First-principles data

Formula & Space group & System & Theory & Result \\
\hline
Ca4Nb2O9 & P-3c1 & no spin & DFT (r2SCAN) & crystallographic density Dx 4.04 g/cm3; E_coh per atom 6.35 eV atom⁻¹ \\
Zn3Si2P2Se4 & I-42d, No. 122 & - & DFT (r2SCAN) & crystallographic density Dx 4.42 g/cm3; formation energy ΔEcp relative to the most competing phases 24 meV/atom; E_coh per atom 3.36 eV atom⁻¹ \\
KCuIn2S4 & R3m, No. 160 & - & r²SCAN+rVV10 & crystallographic density Dx 4.48 g/cm3; formation energy ΔEcp relative to the most competing phases 59 meV/atom; E_coh per atom 3.67 eV atom⁻¹ \\
La7Sc8ThO24 & Pm & - & hybrid DFT (HSE06) & crystallographic density Dx 6.10 g/cm3; formation energy ΔEcp relative to the most competing phases 44 meV/atom \\
Ti5Ga2 & Imma, No. 74 & - & DFT (PBEsol) & crystallographic density Dx 5.71 g/cm3; formation energy ΔEcp relative to the most competing phases 27 meV/atom; Fermi-level density of states 1.16 per eV per atom \\
Mo4ZnSnB4 & C222, No. 21 & - & DFT (r2SCAN) & crystallographic density Dx 7.85 g/cm3; formation energy ΔEcp relative to the most competing phases 118 meV/atom; E_coh per atom 5.50 eV atom⁻¹; Fermi-level density of states 0.38 per eV per atom \\
Mn4SiSe8 & F-43m, No. 216 & - & DFT (r2SCAN) & crystallographic density Dx 5.15 g/cm3; E_coh per atom 3.55 eV atom⁻¹; Fermi-level density of states 0.44 per eV per atom \\
WMoB4 & P-6m2 & no spin & DFT (r2SCAN) & crystallographic density Dx 9.38 g/cm3; E_coh per atom 6.75 eV atom⁻¹; Fermi-level density of states 0.119 per eV per atom \\
Cs2TiAs2 & Ibam, No. 72 & - & r²SCAN+rVV10 & crystallographic density Dx 4.20 g/cm3; formation energy ΔEcp relative to the most competing phases -66 meV/atom; E_coh per atom 3.35 eV atom⁻¹ \\
K5LiIn2NHS5 & P1, No. 1 & - & r²SCAN+rVV10 & crystallographic density Dx 2.65 g/cm3; formation energy ΔEcp relative to the most competing phases 71 meV/atom; E_coh per atom 3.32 eV atom⁻¹ \\
ScHf6TaGe16 & C2, No. 5 & - & DFT (PBEsol) & crystallographic density Dx 9.86 g/cm3; formation energy ΔEcp relative to the most competing phases 19 meV/atom; Fermi-level density of states 0.27 per eV per atom \\
KHgF3 & Pnma & - & DFT (r2SCAN) & crystallographic density Dx 5.73 g/cm3; formation energy ΔEcp relative to the most competing phases 5 meV/atom; E_coh per atom 2.94 eV atom⁻¹ \\
Rb2Zn2ThSeS4 & C2/c, No. 15 & - & DFT (r2SCAN) & crystallographic density Dx 4.39 g/cm3; formation energy ΔEcp relative to the most competing phases 50 meV/atom; E_coh per atom 3.96 eV atom⁻¹ \\
Mg27TeSe26 & F-43m, No. 216 & - & HSEsol & crystallographic density Dx 3.34 g/cm3; formation energy ΔEcp relative to the most competing phases 32 meV/atom \\
LiBa23Sr6O30 & P1, No. 1 & - & PBE0 & crystallographic density Dx 5.72 g/cm3; formation energy ΔEcp relative to the most competing phases 48 meV/atom \\
TlSb3(N3)12 & P1, No. 1 & - & r²SCAN+rVV10 & crystallographic density Dx 3.27 g/cm3 \\
Cd(NH3)2F2 & C2/m & - & r²SCAN+D4 & crystallographic density Dx 3.21 g/cm3; formation energy ΔEcp relative to the most competing phases -36 meV/atom \\
C32H34BO4N & P1, No. 1 & - & r²SCAN+D4 & crystallographic density Dx 1.30 g/cm3; formation energy ΔEcp relative to the most competing phases 221 meV/atom \\
Lu2Co3Ga & R-3m, No. 166 & - & DFT (r2SCAN) & crystallographic density Dx 10.56 g/cm3; E_coh per atom 4.61 eV atom⁻¹; Fermi-level density of states 0.646 per eV per atom \\
Ba2Ge3Si & R32, No. 155 & - & r²SCAN+rVV10 & crystallographic density Dx 5.36 g/cm3; formation energy ΔEcp relative to the most competing phases 31 meV/atom; E_coh per atom 4.14 eV atom⁻¹ \\
Zr2Ag2Al & P-3m1 & - & DFT (r2SCAN) & crystallographic density Dx 7.23 g/cm3; formation energy ΔEcp relative to the most competing phases 259 meV/atom; E_coh per atom 4.15 eV atom⁻¹; Fermi-level density of states 0.91 per eV per atom \\
HfTa2Nb2W12Os2 & Cmmm, No. 65 & - & DFT (r2SCAN) & crystallographic density Dx 17.76 g/cm3; formation energy ΔEcp relative to the most competing phases 12 meV/atom; E_coh per atom 7.91 eV atom⁻¹; Fermi-level density of states 0.34 per eV per atom \\
Pb4Mg2Nb3SbO20 & Cm, No. 8 & - & DFT (r2SCAN) & crystallographic density Dx 7.09 g/cm3; formation energy ΔEcp relative to the most competing phases 42 meV/atom; E_coh per atom 5.07 eV atom⁻¹ \\
Cs2Mg2PtTiSb2O12 & P21/m, No. 11 & no spin & DFT (r2SCAN) & crystallographic density Dx 4.75 g/cm3; E_coh per atom 4.76 eV atom⁻¹ \\
Lu5Bi3S12 & C2, No. 5 & - & r²SCAN+rVV10 & crystallographic density Dx 6.22 g/cm3; formation energy ΔEcp relative to the most competing phases 37 meV/atom; E_coh per atom 4.97 eV atom⁻¹ \\
CuMg6Ni11O18 & P1 & - & r²SCAN+U & crystallographic density Dx 5.73 g/cm3; formation energy ΔEcp relative to the most competing phases 15 meV/atom \\
Cu2ZnGe5P8 & C2, No. 5 & - & DFT (r2SCAN) & crystallographic density Dx 4.31 g/cm3; E_coh per atom 3.66 eV atom⁻¹ \\
TiV2ZnC2 & P63/mmc & - & DFT (r2SCAN) & crystallographic density Dx 5.81 g/cm3; formation energy ΔEcp relative to the most competing phases 13 meV/atom; E_coh per atom 5.73 eV atom⁻¹; Fermi-level density of states 0.54 per eV per atom \\
LaNbNi2Si2 & P-6m2, No. 187 & - & DFT (r2SCAN) & crystallographic density Dx 6.63 g/cm3; formation energy ΔEcp relative to the most competing phases 30 meV/atom; E_coh per atom 5.56 eV atom⁻¹; Fermi-level density of states 0.42 per eV per atom \\
YIrB2 & Amm2, No. 38 & - & DFT (r2SCAN) & crystallographic density Dx 8.41 g/cm3; E_coh per atom 6.53 eV atom⁻¹; Fermi-level density of states 0.196 per eV per atom \\
Li3InGeSe5 & Pna21, No. 33 & - & DFT (r2SCAN) & crystallographic density Dx 4.02 g/cm3; formation energy ΔEcp relative to the most competing phases -2 meV/atom; E_coh per atom 3.33 eV atom⁻¹ \\
RbLa7Sb4Te4 & R-3m, No. 166 & - & r²SCAN+rVV10 & crystallographic density Dx 5.95 g/cm3; formation energy ΔEcp relative to the most competing phases 23 meV/atom; E_coh per atom 4.89 eV atom⁻¹; Fermi-level density of states 0.23 per eV per atom \\